| Crystal | Space group | Case | Theory | Remark | Result | experiment |
|---|---|---|---|---|---|---|
| TlGa3Ge4Te4 | #8 | freestanding sheet, 1 layer | PBE+D3(BJ) | doubtful | electron affinity χ 4.4 eV | - |
| antifluorite Mg2Ge | Fm-3m | (111) surface, 7.3 Å film | GGA-PBE | doubtful: it includes the strain energy of another functional's geometry | surface formation energy 0.6 J/m^2 | - |
| ordered W0.5Mo0.5S0.5Se1.5 | #156 | - | HSE03 | - | computed largest energy gap near the Fermi level 1.106 eV; computed gap between the highest occupied and lowest unoccupied levels 1.106 eV | - |
| ZrSSe | - | phosphorus dopant on a sulfur site in a sheet, 1 in 12 | DFT-LDA | doubtful | E_vac − EF 6.3 eV | - |
| Li4Cu3AgS4 | I-42m | - | r²SCAN | - | atomic volume 15 Å³ per atom | - |
| BiSbSeTe2 | R3m | sheet, 3 layers | PBEsol+D3(BJ) | doubtful | electron affinity χ 5.1 eV | - |
| half-Heusler TiNiSi | - | (110)-oriented surface, 7.8 Å film | GGA-PBEsol | - | electron affinity χ 4.0 eV | - |
| GeSi5 | #12 | - | DFT-LDA | - | computed Eg 0.5 eV | - |
| ScCuSi | #157 | hafnium dopant on a scandium site, 1 in 9 | r²SCAN+D3(BJ)-ATM | doubtful: it includes the strain energy of another functional's geometry | energy of substitution 0.3 eV | - |
| löllingite (FeAs2) | - | (010)-oriented surface, 18.0 Å film | GGA-PBE | doubtful | mean nearest-neighbour (NN) spacing 2.343 Å; slab thickness d between the centres of the outermost atoms 16.79 Å; minimum interatomic distance 2.250 Å | - |
| ZnBr2 | - | freestanding sheet | r²SCAN | - | unit cell dimension a 3.752 Å; mean nearest-neighbour (NN) spacing 2.621 Å; vertical distance between the top and bottom atoms 2.951 Å; mean Zn–neighbor distance (6 nearest neighbors) 2.621 Å | - |
| ordered Ge0.5Si0.5O2 | #4 | - | HSE06@PBE | - | computed Eg 5.9 eV | - |
| alpha-Ga2O3 | #167 | (0001)-oriented surface, 6.8 Å film | PBE0@PBE | - | electron affinity χ 3.5 eV | Ga2O3 (C2/m): electron affinity 4 eV (approximate) |
| Mg3Mn2O5 | #12 | neutral manganese-on-magnesium antisite (site 2 of 2), 30-atom cell | GGA-PBEsol | not the ground state; doubtful: the moment doesn't fit the electron count, so bands are partly filled on this k-mesh | total magnetization of the cell 34.86 μB; largest atomic spin magnetic moment 4.415 μB | - |
| hP12-WB2 | #194 | tantalum dopant on a tungsten site, 8.33% Ta | PW91 | doubtful: the average over energy may be far from the value at the Fermi level itself, and can even change the other way | density of states within about 0.4 eV of the Fermi energy 0.286 states/eV per atom | - |
| RuPt | #187 | (11-20)-oriented surface, 8.2 Å film | GGA-PBEsol | - | E_vac − EF 5.1 eV | - |
| Sr3HfTa2O9 | Cmmm | - | MACE-MPA-0 (machine-learned potential) | - | incompressibility 168 GPa | - |
| SnZnSeTe | #156 | aluminum dopant on a tin site (3-fold site), 1 in 8 | DFT-LDA | - | computed gap between the highest occupied and lowest unoccupied levels 0.000 eV | - |
| ordered Ga0.5Al0.5P0.25Sb0.75 | #160 | neutral phosphorus-on-gallium antisite (next to 3 P and 1 Sb), 32-atom cell | GGA-PBEsol | - | average outward displacement of the defect's nearest neighbors -0.002 Å; maximum change in position of a host atom 0.183 Å | - |
| ScIn2Al3N6 | #8 | - | GGA-PBE | - | computed Eg 1.7 eV | - |
| HgCd2S2Se | #156 | (11-20)-oriented surface, 6.3 Å film | HSEsol | - | ionization potential 6.3 eV | - |
| Ni3Fe | I4/mmm | (100) surface, 5.2 Å film | GGA-PBEsol | - | surface formation energy 2.8 J/m^2 | - |
| ordered Ni2Ge0.5Si0.5 | #31 | (100)-oriented surface, 3.7 Å film | GGA-PBEsol | - | density of states within about 0.2 eV of the Fermi energy 0.994 states/eV per atom | - |
| TaZrCN | #123 | (110)-oriented surface, 4.5 Å film | GGA-PBEsol | - | mean nearest-neighbour (NN) spacing 2.149 Å; slab thickness d between the centres of the outermost atoms 2.349 Å; minimum interatomic distance 2.140 Å | - |